Relaxed structures from a DFT study of interstitial B at the 30° Shockley partial in C (Fd-3m)

They can include metastable forms and reference structures, such as a clean host or a free molecule. Learned potentials proposed many of the starting structures, and made any amorphous part.

The defect in the perfect supercell (BC576, net moment 1 μB), relaxed in r2SCAN:
577
Lattice="13.0796 -12.3316 0 13.0796 12.3316 0 0 0 10.0687" pbc="T T T"
C 13.078 -10.794 0
C 14.531 -10.279 0
C 10.171 -8.737 0
C 14.53 -8.738 0
C 11.624 -8.224 0
C 15.983 -8.223 0
C 7.267 -6.679 0
C 11.623 -6.683 0
C 15.978 -6.682 0.001
C 8.719 -6.167 0
C 13.074 -6.169 0.001
C 17.427 -6.162 0.005
C 8.719 -4.626 0
C 13.069 -4.628 0.001
C 17.377 -4.618 0.026
C 5.816 -4.111 0
C 10.17 -4.114 0
C 14.516 -4.112 0.003
C 18.788 -4.095 0.034
C 5.815 -2.57 0
C 10.17 -2.573 0
C 14.52 -2.57 0.002
C 23.25 -2.591 0.006
C 18.841 -2.536 0.021
C 2.911 -2.056 0
C 7.267 -2.057 0
C 11.622 -2.06 0
C 15.969 -2.051 0.003
C 20.294 -1.967 0.034
C 2.908 -0.514 0
C 7.267 -0.516 0
C 11.625 -0.521 0
C 15.975 -0.51 0.002
C 20.316 -0.462 0.026
C 24.703 -0.521 -0.001
C 4.361 0 0
C 8.72 -0.005 0
C 13.077 -0.005 0.001
C 17.427 0.01 0.003
C 21.789 0.006 0.005
C 4.361 1.542 0
C 8.723 1.535 0.001
C 13.081 1.535 0.001
C 17.433 1.548 0.002
C 21.796 1.545 0.001
C 10.18 2.04 0.002
C 5.815 2.056 -0.001
C 14.534 2.052 0.001
C 18.886 2.066 0.003
C 23.25 2.054 0
C 5.817 3.599 -0.001
C 10.188 3.573 0.005
C 14.538 3.593 0.001
C 18.891 3.602 0.001
C 11.64 4.095 0.003
C 15.99 4.11 0.001
C 20.345 4.112 0.001
C 11.65 5.634 0.005
C 7.284 5.659 0.006
C 15.993 5.651 0.001
C 8.781 6.086 0.045
C 13.098 6.157 0.003
C 17.444 6.167 0
C 13.106 7.699 0.005
C 17.445 7.707 0
C 10.268 8.187 0.046
C 14.549 8.218 0.002
C 14.539 9.76 0.001
C 13.078 12.327 -0.001
C 8.895 7.583 0.126
C 19.613 -4.627 1.244
C 21.092 -4.126 1.245
C 21.07 -2.566 1.244
C 12.351 -10.28 1.258
C 12.351 -8.739 1.259
C 16.712 -8.736 1.258
C 9.445 -8.223 1.259
C 13.803 -8.225 1.259
C 9.445 -6.682 1.259
C 13.801 -6.684 1.26
C 18.165 -6.679 1.258
C 6.542 -6.166 1.259
C 10.897 -6.169 1.259
C 15.251 -6.168 1.261
C 6.542 -4.625 1.259
C 10.895 -4.628 1.259
C 15.236 -4.625 1.268
C 7.993 -4.112 1.258
C 12.345 -4.115 1.26
C 16.675 -4.109 1.273
C 3.637 -2.569 1.259
C 7.992 -2.571 1.258
C 12.346 -2.574 1.259
C 16.689 -2.563 1.268
C 5.089 -2.055 1.258
C 9.444 -2.059 1.259
C 13.797 -2.058 1.26
C 22.524 -2.062 1.257
C 18.137 -2.038 1.27
C 0.728 -0.516 1.258
C 5.088 -0.514 1.258
C 9.446 -0.519 1.259
C 13.801 -0.517 1.26
C 18.149 -0.498 1.267
C 22.523 -0.517 1.258
C 2.181 -0.001 1.258
C 6.54 -0.002 1.258
C 10.9 -0.009 1.259
C 15.253 0.001 1.26
C 19.602 0.03 1.273
C 23.977 -0.005 1.258
C 2.18 1.54 1.258
C 6.541 1.54 1.258
C 10.904 1.529 1.26
C 15.258 1.541 1.26
C 23.977 1.538 1.258
C 19.61 1.558 1.268
C 7.995 2.05 1.259
C 12.357 2.046 1.26
C 3.634 2.055 1.258
C 16.71 2.059 1.26
C 21.069 2.059 1.261
C 8 3.589 1.261
C 12.363 3.585 1.261
C 16.714 3.598 1.26
C 21.072 3.598 1.26
C 5.087 4.111 1.258
C 9.466 4.076 1.275
C 13.815 4.104 1.26
C 18.166 4.114 1.26
C 9.479 5.595 1.286
C 13.82 5.645 1.261
C 18.169 5.654 1.259
C 10.931 6.143 1.272
C 6.543 6.167 1.257
C 15.27 6.163 1.26
C 10.963 7.693 1.286
C 15.273 7.705 1.26
C 12.391 8.212 1.275
C 16.721 8.221 1.259
C 12.361 9.756 1.262
C 13.811 10.274 1.259
C 13.079 -10.793 2.517
C 14.532 -10.279 2.517
C 10.171 -8.738 2.517
C 14.531 -8.738 2.517
C 11.624 -8.225 2.517
C 15.985 -8.223 2.517
C 7.267 -6.679 2.518
C 11.623 -6.684 2.518
C 15.983 -6.681 2.518
C 8.719 -6.168 2.517
C 13.074 -6.17 2.518
C 17.437 -6.166 2.518
C 8.718 -4.627 2.517
C 13.069 -4.628 2.52
C 17.43 -4.624 2.518
C 5.817 -4.111 2.517
C 10.169 -4.114 2.517
C 14.517 -4.113 2.522
C 18.891 -4.11 2.514
C 5.815 -2.569 2.517
C 10.169 -2.573 2.517
C 14.521 -2.571 2.52
C 18.885 -2.567 2.516
C 23.255 -2.575 2.518
C 2.911 -2.055 2.517
C 7.266 -2.057 2.517
C 11.621 -2.061 2.517
C 15.971 -2.053 2.522
C 20.342 -2.058 2.514
C 2.908 -0.514 2.517
C 7.266 -0.516 2.517
C 11.624 -0.522 2.517
C 15.977 -0.511 2.52
C 20.34 -0.51 2.518
C 24.706 -0.518 2.517
C 4.361 0 2.517
C 8.72 -0.005 2.517
C 13.077 -0.005 2.518
C 17.429 0.008 2.522
C 21.796 -0.002 2.518
C 4.361 1.541 2.517
C 8.722 1.534 2.518
C 13.082 1.534 2.518
C 17.434 1.548 2.52
C 21.797 1.54 2.518
C 10.18 2.039 2.522
C 5.814 2.054 2.517
C 14.534 2.052 2.518
C 18.887 2.066 2.522
C 23.251 2.052 2.517
C 5.815 3.596 2.517
C 10.186 3.572 2.525
C 14.539 3.592 2.518
C 18.891 3.603 2.52
C 7.27 4.107 2.517
C 11.639 4.095 2.522
C 15.99 4.111 2.518
C 20.346 4.112 2.518
C 7.271 5.649 2.518
C 11.647 5.636 2.523
C 15.994 5.651 2.518
C 8.731 6.15 2.521
C 13.098 6.157 2.522
C 17.445 6.167 2.517
C 8.726 7.701 2.522
C 13.107 7.702 2.525
C 17.447 7.708 2.517
C 10.19 8.213 2.521
C 14.551 8.218 2.522
C 14.54 9.761 2.518
C 11.63 10.272 2.517
C 13.08 12.328 2.517
C 12.352 -10.28 3.776
C 12.351 -8.739 3.776
C 16.713 -8.736 3.776
C 9.445 -8.223 3.776
C 13.804 -8.224 3.776
C 9.445 -6.682 3.776
C 13.802 -6.683 3.776
C 18.166 -6.68 3.776
C 6.542 -6.165 3.776
C 10.896 -6.17 3.776
C 15.255 -6.168 3.776
C 6.542 -4.624 3.776
C 10.893 -4.628 3.776
C 15.25 -4.627 3.776
C 19.62 -4.625 3.776
C 7.993 -4.112 3.776
C 12.343 -4.115 3.776
C 16.706 -4.111 3.776
C 21.079 -4.117 3.776
C 3.638 -2.569 3.776
C 7.992 -2.571 3.776
C 12.345 -2.574 3.776
C 16.704 -2.569 3.776
C 21.071 -2.573 3.776
C 5.089 -2.055 3.776
C 9.444 -2.059 3.776
C 13.796 -2.058 3.776
C 18.16 -2.054 3.776
C 22.526 -2.061 3.776
C 0.728 -0.516 3.776
C 5.088 -0.514 3.776
C 9.446 -0.52 3.776
C 13.8 -0.517 3.776
C 18.159 -0.511 3.776
C 22.524 -0.518 3.776
C 2.181 -0.001 3.776
C 6.54 -0.002 3.776
C 10.9 -0.01 3.776
C 15.252 0.001 3.776
C 19.615 0.002 3.776
C 23.978 -0.004 3.776
C 2.18 1.54 3.776
C 6.541 1.54 3.776
C 10.905 1.525 3.776
C 15.257 1.541 3.776
C 19.616 1.546 3.776
C 23.978 1.538 3.776
C 7.995 2.05 3.776
C 12.358 2.044 3.776
C 3.634 2.054 3.776
C 16.709 2.06 3.776
C 21.071 2.055 3.776
C 7.997 3.591 3.776
C 12.364 3.583 3.776
C 16.714 3.599 3.776
C 21.072 3.596 3.776
C 5.087 4.11 3.776
C 9.455 4.095 3.776
C 13.816 4.104 3.776
C 18.166 4.116 3.776
C 9.457 5.64 3.776
C 13.822 5.645 3.776
C 18.169 5.655 3.776
C 6.542 6.164 3.776
C 10.913 6.155 3.776
C 15.272 6.163 3.776
C 10.913 7.7 3.776
C 15.277 7.706 3.776
C 12.369 8.216 3.776
C 16.723 8.221 3.776
C 12.359 9.758 3.776
C 13.811 10.274 3.776
C 13.079 -10.793 5.035
C 14.532 -10.279 5.035
C 10.171 -8.738 5.034
C 14.531 -8.738 5.034
C 11.624 -8.225 5.034
C 15.985 -8.223 5.034
C 7.267 -6.679 5.034
C 11.623 -6.684 5.034
C 15.983 -6.681 5.034
C 8.719 -6.168 5.034
C 13.074 -6.17 5.034
C 17.437 -6.166 5.034
C 8.718 -4.627 5.035
C 13.069 -4.628 5.032
C 17.43 -4.624 5.034
C 5.817 -4.111 5.035
C 10.169 -4.114 5.034
C 14.517 -4.113 5.03
C 18.891 -4.11 5.038
C 5.815 -2.569 5.035
C 10.169 -2.573 5.034
C 14.521 -2.571 5.031
C 18.885 -2.567 5.035
C 23.255 -2.575 5.034
C 2.911 -2.055 5.034
C 7.266 -2.057 5.035
C 11.621 -2.061 5.034
C 15.971 -2.053 5.03
C 20.342 -2.058 5.038
C 2.908 -0.514 5.035
C 7.266 -0.516 5.034
C 11.624 -0.522 5.034
C 15.977 -0.511 5.031
C 20.34 -0.51 5.034
C 24.706 -0.518 5.035
C 4.361 0 5.035
C 8.72 -0.005 5.034
C 13.077 -0.005 5.034
C 17.429 0.008 5.03
C 21.796 -0.002 5.034
C 4.361 1.541 5.035
C 8.722 1.534 5.034
C 13.082 1.534 5.034
C 17.434 1.548 5.031
C 21.797 1.54 5.034
C 10.18 2.039 5.03
C 5.814 2.054 5.035
C 14.534 2.052 5.034
C 18.887 2.066 5.03
C 23.251 2.052 5.034
C 5.815 3.596 5.035
C 10.186 3.572 5.027
C 14.539 3.592 5.034
C 18.891 3.603 5.032
C 7.27 4.107 5.034
C 11.639 4.095 5.03
C 15.99 4.111 5.034
C 20.346 4.112 5.034
C 7.271 5.649 5.034
C 11.647 5.636 5.028
C 15.994 5.651 5.034
C 8.731 6.15 5.031
C 13.098 6.157 5.03
C 17.445 6.167 5.034
C 8.726 7.701 5.03
C 13.107 7.702 5.027
C 17.447 7.708 5.035
C 10.19 8.213 5.031
C 14.551 8.218 5.03
C 14.54 9.761 5.034
C 11.63 10.272 5.034
C 13.08 12.328 5.035
C 12.351 -10.28 6.293
C 12.351 -8.739 6.293
C 16.712 -8.736 6.293
C 9.445 -8.223 6.293
C 13.803 -8.225 6.293
C 9.445 -6.682 6.293
C 13.801 -6.684 6.292
C 18.165 -6.679 6.294
C 6.542 -6.166 6.293
C 10.897 -6.169 6.293
C 15.251 -6.168 6.29
C 6.542 -4.625 6.293
C 10.895 -4.628 6.293
C 15.236 -4.625 6.284
C 19.613 -4.627 6.308
C 7.993 -4.112 6.293
C 12.345 -4.115 6.292
C 16.675 -4.109 6.279
C 21.092 -4.126 6.307
C 3.637 -2.569 6.293
C 7.992 -2.571 6.293
C 12.346 -2.574 6.292
C 16.689 -2.563 6.284
C 21.07 -2.566 6.308
C 5.089 -2.055 6.293
C 9.444 -2.059 6.293
C 13.797 -2.058 6.291
C 22.524 -2.062 6.295
C 18.137 -2.038 6.281
C 0.728 -0.516 6.293
C 5.088 -0.514 6.293
C 9.446 -0.519 6.293
C 13.801 -0.517 6.292
C 18.149 -0.498 6.284
C 22.523 -0.517 6.294
C 2.181 -0.001 6.293
C 6.54 -0.002 6.293
C 10.9 -0.009 6.292
C 15.253 0.001 6.291
C 19.602 0.03 6.279
C 23.977 -0.005 6.294
C 2.18 1.54 6.293
C 6.541 1.54 6.293
C 10.904 1.529 6.291
C 15.258 1.541 6.292
C 23.977 1.538 6.293
C 19.61 1.558 6.284
C 7.995 2.05 6.293
C 12.357 2.046 6.292
C 3.634 2.055 6.293
C 16.71 2.059 6.291
C 21.069 2.059 6.29
C 8 3.589 6.29
C 12.363 3.585 6.291
C 16.714 3.598 6.292
C 21.072 3.598 6.292
C 5.087 4.111 6.294
C 9.466 4.076 6.277
C 13.815 4.104 6.292
C 18.166 4.114 6.292
C 9.479 5.595 6.266
C 13.82 5.645 6.291
C 18.169 5.654 6.293
C 10.931 6.143 6.28
C 6.543 6.167 6.295
C 15.27 6.163 6.292
C 10.963 7.693 6.266
C 15.273 7.705 6.291
C 12.391 8.212 6.277
C 16.721 8.221 6.292
C 12.361 9.756 6.29
C 13.811 10.274 6.293
C 8.894 7.583 7.425
C 17.427 -6.162 7.547
C 17.377 -4.618 7.526
C 14.516 -4.112 7.549
C 18.788 -4.095 7.518
C 14.52 -2.57 7.55
C 23.25 -2.591 7.546
C 18.841 -2.536 7.53
C 15.969 -2.051 7.548
C 20.294 -1.967 7.518
C 15.976 -0.51 7.55
C 20.316 -0.462 7.526
C 17.427 0.01 7.548
C 21.789 0.006 7.547
C 17.433 1.548 7.55
C 10.18 2.04 7.55
C 18.886 2.066 7.549
C 10.188 3.573 7.547
C 11.64 4.095 7.549
C 11.65 5.634 7.547
C 7.284 5.659 7.546
C 8.781 6.086 7.506
C 13.098 6.157 7.549
C 13.106 7.699 7.547
C 10.268 8.187 7.506
C 14.549 8.218 7.55
C 13.078 -10.794 7.552
C 14.531 -10.279 7.552
C 10.171 -8.737 7.551
C 14.53 -8.738 7.552
C 11.624 -8.224 7.551
C 15.983 -8.223 7.551
C 7.267 -6.679 7.551
C 11.623 -6.683 7.551
C 15.978 -6.682 7.551
C 8.719 -6.167 7.551
C 13.074 -6.169 7.551
C 8.719 -4.626 7.552
C 13.069 -4.628 7.55
C 5.816 -4.111 7.552
C 10.17 -4.114 7.551
C 5.815 -2.57 7.552
C 10.17 -2.573 7.551
C 2.911 -2.056 7.552
C 7.267 -2.057 7.552
C 11.622 -2.06 7.551
C 2.908 -0.514 7.552
C 7.267 -0.516 7.552
C 11.625 -0.521 7.551
C 24.703 -0.521 7.552
C 4.361 0 7.552
C 8.72 -0.005 7.551
C 13.077 -0.005 7.551
C 4.361 1.542 7.552
C 8.723 1.535 7.551
C 13.081 1.535 7.551
C 21.796 1.545 7.551
C 5.815 2.056 7.552
C 14.534 2.052 7.551
C 23.25 2.054 7.551
C 5.817 3.599 7.552
C 14.538 3.593 7.551
C 18.891 3.602 7.55
C 7.273 4.111 7.553
C 15.99 4.11 7.551
C 20.345 4.112 7.551
C 15.993 5.651 7.551
C 17.444 6.167 7.551
C 17.445 7.707 7.551
C 14.539 9.76 7.551
C 11.627 10.267 7.553
C 13.079 12.327 7.552
C 12.35 -10.281 8.81
C 12.35 -8.739 8.81
C 16.712 -8.733 8.81
C 9.445 -8.222 8.81
C 13.803 -8.225 8.81
C 9.445 -6.682 8.81
C 13.8 -6.683 8.81
C 18.165 -6.67 8.81
C 6.542 -6.166 8.81
C 10.897 -6.169 8.81
C 15.251 -6.168 8.81
C 19.624 -6.133 8.81
C 6.542 -4.625 8.81
C 10.895 -4.628 8.81
C 15.238 -4.624 8.81
C 19.403 -4.56 8.81
C 7.993 -4.112 8.81
C 12.345 -4.114 8.81
C 16.676 -4.105 8.81
C 20.523 -3.726 8.81
C 3.637 -2.569 8.81
C 7.992 -2.571 8.81
C 12.346 -2.573 8.81
C 16.688 -2.562 8.81
C 20.937 -2.392 8.81
C 5.089 -2.055 8.81
C 9.445 -2.059 8.81
C 13.797 -2.058 8.81
C 22.495 -2.075 8.81
C 18.134 -2.036 8.81
C 0.728 -0.517 8.81
C 5.088 -0.514 8.81
C 9.446 -0.519 8.81
C 13.801 -0.517 8.81
C 18.148 -0.498 8.81
C 22.514 -0.52 8.81
C 2.181 -0.001 8.81
C 6.541 -0.001 8.81
C 10.9 -0.008 8.81
C 15.252 0.001 8.81
C 19.599 0.028 8.81
C 23.973 -0.007 8.81
C 2.18 1.54 8.81
C 6.542 1.54 8.81
C 10.904 1.529 8.81
C 15.257 1.541 8.81
C 23.975 1.537 8.81
C 19.609 1.557 8.81
C 12.357 2.046 8.81
C 3.634 2.056 8.81
C 7.996 2.051 8.81
C 16.709 2.059 8.81
C 21.069 2.059 8.81
C 8.001 3.591 8.81
C 12.363 3.585 8.81
C 16.714 3.598 8.81
C 21.071 3.598 8.81
C 5.088 4.116 8.81
C 9.468 4.08 8.81
C 13.815 4.104 8.81
C 18.166 4.114 8.81
C 9.486 5.6 8.81
C 13.82 5.645 8.81
C 18.169 5.654 8.81
C 10.932 6.141 8.81
C 15.27 6.163 8.81
C 10.961 7.685 8.81
C 15.272 7.705 8.81
B 8.534 7.837 8.81
C 12.388 8.209 8.81
C 16.72 8.221 8.81
C 12.36 9.754 8.81
C 13.811 10.273 8.81
C 7.273 4.111 10.067
C 11.627 10.267 10.067
